reactant complex of the gas-phase protolysis Ir(Me-amd)(CO)2 + CH3OH → Ir(CH3O)(CO)2 + HMe-amd, singlet; HMe-amd: N,N'-dimethylacetamidine, Me-amd: N,N'-dimethylacetamidinate | PBE0-D3(BJ)//ωB97X-D3(BJ) (remark: not checked against measurements) | enthalpy change from the free reactants at 298 K: -26.3 kJ mol⁻¹
the reactant complex of the gas-phase abstraction Hf(N(CH3)2)3Cp + CH3 → Hf(CH3NCH2)(N(CH3)2)2Cp + CH4, doublet | PBE0-D3(BJ)//ωB97X-D3(BJ) (remark: not checked against measurements) | enthalpy change from the free reactants at 298 K: -7.9 kJ mol⁻¹
intermediate of the gas-phase ligand exchange Nb((CH3)3CN)(N(CH3)2)3 + AlH(CH3)2 → NbH((CH3)3CN)(N(CH3)2)2 + Al(N(CH3)2)(CH3)2, singlet, with both the old and the new bonds | PW6B95-D3(BJ)//ωB97X-D3(BJ) (remark: not checked against measurements) | enthalpy change from the free reactants at 298 K: -154.4 kJ mol⁻¹
reactant complex of the gas-phase insertion MoHCp(CO)3 + SiCl2 → Mo(SiHCl2)Cp(CO)3, singlet | PW6B95-D3(BJ)//ωB97X-D3(BJ) (remark: not checked against measurements) | enthalpy change from the free reactants at 298 K: -46.0 kJ mol⁻¹
reactant complex of the gas-phase protolysis Co(tmeda)Cl2 + H2O2 → Co(tmeda)(OOH)Cl + HCl, quartet; tmeda: tetramethylethylenediamine | r²SCAN-D4//ωB97X-D3(BJ) (remark: not checked against measurements) | enthalpy change from the free reactants at 298 K: -64.9 kJ mol⁻¹
product complex (PC) for RuHCl(CO)3 + H2 → RuH2(CO)3 + HCl (protolysis, gas phase), singlet | PBE0-D3(BJ)//ωB97X-D3(BJ) (remark: not checked against measurements) | enthalpy change from the free reactants at 298 K: 30.1 kJ mol⁻¹
reactant complex of the gas-phase addition MoOCl4 + SiH3N(CH3)2 → Mo(N(CH3)2)(SiH3O)Cl4, singlet | PW6B95-D3(BJ)//ωB97X-D3(BJ) (remark: not checked against measurements) | enthalpy change from the free reactants at 298 K: -35.3 kJ mol⁻¹
prereaction complex for gas-phase formation of Ta(CH3O)3(OH)2 and CH3OH from Ta(CH3O)4(OH) and H2O by protonolysis, singlet | ωB97M-V//ωB97X-D3(BJ) (remark: not checked against measurements) | enthalpy change from the free reactants at 298 K: -45.0 kJ mol⁻¹
the product complex of the gas-phase silylation TaBr5 + Si2Cl6 → Ta(SiCl3)Br4 + SiBrCl3, singlet | ωB97M-V//ωB97X-D3(BJ) (remark: not checked against measurements) | enthalpy change from the free reactants at 298 K: 0.0 kJ mol⁻¹
reactant complex (RC) for RhF6 + HN(CH3)2 → Rh(N(CH3)2)F5 + HF (protolysis, gas phase), quartet | PBE0-D3(BJ)//ωB97X-D3(BJ) (remark: not checked against measurements) | enthalpy change from the free reactants at 298 K: -249.7 kJ mol⁻¹
an intermediate of the gas-phase reaction Zr(N(CH3)2)4 + Si(NH2)4 → Zr(N(CH3)2)3(NH2) + Si(NH2)3(N(CH3)2), singlet, with both the old and the new bonds; second reactant: a molecular model of an amino group; surface modeled: silicon nitride | ωB97M-V//ωB97X-D3(BJ) (remark: not checked against measurements) | enthalpy change from the free reactants at 298 K: -73.3 kJ mol⁻¹
pre-reaction complex of the gas-phase ligand exchange ZrH3Cl + BH3 → ZrH4 + BH2Cl, singlet | ωB97M-V//ωB97X-D3(BJ) (remark: not checked against measurements) | enthalpy change from the free reactants at 298 K: -239.6 kJ mol⁻¹
post-reaction complex of the silylation MoOF4 + SiHCl3 → MoO(SiCl3)F3 + HF in the gas phase, singlet | ωB97M-V//ωB97X-D3(BJ) (remark: not checked against measurements) | enthalpy change from the free reactants at 298 K: 65.0 kJ mol⁻¹
the reactant complex of the gas-phase protolysis Mo((CH3)3CN)2(N(CH3)2)2 + CH3OH → Mo((CH3)3CN)2(N(CH3)2)(CH3O) + HN(CH3)2, singlet | r²SCAN-D4//ωB97X-D3(BJ) (remark: not checked against measurements) | enthalpy change from the free reactants at 298 K: -29.2 kJ mol⁻¹
the product complex of the gas-phase ligand exchange MoH(O)2Cl + SiH4 → MoH2(O)2 + SiH3Cl, singlet | PBE0-D3(BJ)//ωB97X-D3(BJ) (remark: not checked against measurements) | enthalpy change from the free reactants at 298 K: 27.8 kJ mol⁻¹
the reactant complex of the gas-phase ligand exchange SnHCl + BH3 → SnH2 + BH2Cl, singlet | ωB97M-V//ωB97X-D3(BJ) (remark: not checked against measurements) | enthalpy change from the free reactants at 298 K: -142.9 kJ mol⁻¹
intermediate in the gas-phase formation of CuCl and TiCl3I from CuI and TiCl4 via ligand exchange, singlet, with both the old and the new bonds | ωB97M-V//ωB97X-D3(BJ) (remark: not checked against measurements) | enthalpy change from the free reactants at 298 K: -43.9 kJ mol⁻¹
product complex (PC) for IrF6 + CH3SH → Ir(CH3S)F5 + HF (protolysis, gas phase), quartet | PBE0-D3(BJ)//ωB97X-D3(BJ) (remark: not checked against measurements; strong spin-orbit coupling is left out) | enthalpy change from the free reactants at 298 K: -154.7 kJ mol⁻¹
the product complex of the gas-phase abstraction Ir(Me-amd)(CO)2 + O → Ir(CH3NC(CH2)NCH3)(CO)2 + OH, triplet; Me-amd: N,N'-dimethylacetamidinate | PBE0-D3(BJ)//ωB97X-D3(BJ) (remark: not checked against measurements) | enthalpy change from the free reactants at 298 K: -140.8 kJ mol⁻¹
Zn(C2H4)(C2H5)···NH3 product complex formed by gas-phase abstraction from Zn(C2H5)2 by NH2, doublet | ωB97M-V//ωB97X-D3(BJ) (remark: not checked against measurements) | enthalpy change from the free reactants at 298 K: -103.7 kJ mol⁻¹
product complex of the gas-phase reaction Al(CH3CH(CH3)O)(CH3)2 + Si(OH)3(Si(OH)3) → Al(CH3CH(CH3)O)(Si(OH)3)(CH3) + Si(OH)3(CH3), singlet; second reactant: a molecular model of an oxygen vacancy, which is an Si-Si bond; surface modeled: silica | r²SCAN-D4//ωB97X-D3(BJ) (remark: not checked against measurements) | enthalpy change from the free reactants at 298 K: -147.1 kJ mol⁻¹
prereaction complex for gas-phase formation of Ti(CH3O)3Br and HBr from Ti(CH3O)2Br2 and CH3OH by protonolysis, singlet | ωB97M-V//ωB97X-D3(BJ) (remark: not checked against measurements) | enthalpy change from the free reactants at 298 K: -55.3 kJ mol⁻¹
pre-reaction complex of the gas-phase ligand exchange TiH2Cl2 + BH3 → TiH3Cl + BH2Cl, singlet | r²SCAN-D4//ωB97X-D3(BJ) (remark: not checked against measurements) | enthalpy change from the free reactants at 298 K: -238.3 kJ mol⁻¹
an intermediate of the gas-phase ligand exchange BBr3 + TiCl4 → BBr2Cl + TiBrCl3, singlet, with both the old and the new bonds | PW6B95-D3(BJ)//ωB97X-D3(BJ) (remark: not checked against measurements) | enthalpy change from the free reactants at 298 K: 4.8 kJ mol⁻¹
intermediate in the gas-phase formation of HfBrCl3 and BBr2Cl from HfCl4 and BBr3 via ligand exchange, singlet, with both the old and the new bonds | PW6B95-D3(BJ)//ωB97X-D3(BJ) (remark: not checked against measurements) | enthalpy change from the free reactants at 298 K: -28.1 kJ mol⁻¹
the product complex of the gas-phase ligand exchange Ru(Me-amd)2(CO)2 + AlCl3 → Ru(Me-amd)Cl(CO)2 + Al(Me-amd)Cl2, singlet; Me-amd: N,N'-dimethylacetamidinate | ωB97M-V//ωB97X-D3(BJ) (remark: not checked against measurements) | enthalpy change from the free reactants at 298 K: -220.2 kJ mol⁻¹
intermediate in the gas-phase protonolysis reaction IrClF5 + HCl → IrCl2F4 + HF, quartet, whose only reacting bonds are the old Ir-F and the new H-F | PBE0-D3(BJ)//ωB97X-D3(BJ) (remark: not checked against measurements; strong spin-orbit coupling is left out) | enthalpy change from the free reactants at 298 K: 32.8 kJ mol⁻¹
product complex of the gas-phase protolysis Mo(CH2CHCH2)Cp(CO)2 + H2O2 → Mo(OOH)Cp(CO)2 + CH3CHCH2, singlet | PBE0-D3(BJ)//ωB97X-D3(BJ) (remark: not checked against measurements) | enthalpy change from the free reactants at 298 K: -9.0 kJ mol⁻¹
pre-reaction complex of the gas-phase ligand exchange TaH3Cl2 + SiH4 → TaH4Cl + SiH3Cl, singlet | r²SCAN-D4//ωB97X-D3(BJ) (remark: not checked against measurements) | enthalpy change from the free reactants at 298 K: -11.9 kJ mol⁻¹
product complex of the gas-phase protolysis Ru(Me-amd)2(CO)2 + HI → Ru(Me-amd)I(CO)2 + HMe-amd, singlet; HMe-amd: N,N'-dimethylacetamidine, Me-amd: N,N'-dimethylacetamidinate | PW6B95-D3(BJ)//ωB97X-D3(BJ) (remark: not checked against measurements) | enthalpy change from the free reactants at 298 K: -154.5 kJ mol⁻¹
reactant complex of the gas-phase insertion Ti(N(CH3)2)2Cl2 + SiF2 → Ti(N(CH3)2)2(SiClF2)Cl, singlet | ωB97M-V//ωB97X-D3(BJ) (remark: not checked against measurements) | enthalpy change from the free reactants at 298 K: -31.7 kJ mol⁻¹
an intermediate of the gas-phase silylation Rh(Me-amd)(CO)2 + Si2H6 → Rh(SiH3)(CO)2 + SiH3N(C(CH3)(NCH3))(CH3), singlet, whose only reacting bonds are the old Rh-N and the new Rh-Si; Me-amd: N,N'-dimethylacetamidinate | PW6B95-D3(BJ)//ωB97X-D3(BJ) (remark: not checked against measurements) | enthalpy change from the free reactants at 298 K: -53.7 kJ mol⁻¹